Calculated properties

ThS2(001) with a MgPd(100) overlayer, fit 4 | r²SCAN+rVV10 (remark: this method failed a lab check: work of separation) | work of interfacial separation 1.62 J m-2
AuBr(001) with an AuSn4(110) overlayer, fit 2 | r²SCAN+rVV10 (remark: this method failed a lab check: work of separation) | work of interfacial separation 0.244 J m-2